DFT results

Calculations on Zn3V2O8 in R-3m, no. 166 with r2SCAN+D3(BJ)-ATM yield a static dielectric constant ε0 of 12.0.
Calculations on Be4SbAsN6 in Cm, no. 8 with DFT-PBEsol yield a static dielectric constant ε0 of 10.7.
With DFT-PBEsol, we obtain for K2LaO6At in Fm-3m, no. 225 (remark: doubtful) a static dielectric constant ε0 of 18.9.
Calculations on SrTeO4 in C2/c with DFT-PBEsol yield a static dielectric constant ε0 of 11.4.
Calculations on K2RbAg3O6 in P2/m, no. 10 with DFT-PBEsol (remark: doubtful) yield a static dielectric constant ε0 of 9.3.
With DFT-PBEsol, we obtain for BeCd2ZnS4 in R3m, no. 160 a static dielectric constant ε0 of 9.7.
Calculations on AgZnPS4 in I-4, no. 82 with DFT-PBEsol yield a static dielectric constant ε0 of 9.1.
With DFT-PBEsol, we obtain for In3Al2P4As in C2, no. 5 (remark: doubtful) a static dielectric constant ε0 of 12.9.
With DFT-PBEsol, we obtain for SrPbSe2 in R-3m, no. 166 a static dielectric constant ε0 of 25.8.
Calculations on Mg2Cd4S4TeSe in Cm, no. 8 with DFT-PBEsol (remark: doubtful) yield a static dielectric constant ε0 of 9.1.
With DFT-PBEsol, we obtain for Rb2KCu3As2 in R-3m, no. 166 a static dielectric constant ε0 of 13.5.
Calculations on ZnAl2SnN4 in Pm, no. 6 with DFT-PBEsol (remark: doubtful) yield a static dielectric constant ε0 of 10.8.